Calculated properties

wurtzite AlN (P63mc), +2.4% uniaxial strain along [0001] by PBE+D3(BJ) -> energy relative to the unstrained structure 6.122 meV/atom, longitudinal stress in uniaxial tension (+) or compression (−) 7.904 GPa
rock-salt SrTe (Fm-3m), +3% biaxial strain in the (001) plane by SevenNet-0 (machine-learned potential) -> energy relative to the unstrained structure 12.31 meV/atom, average in-plane stress (σxx + σyy)/2 (tensile > 0) 1.629 GPa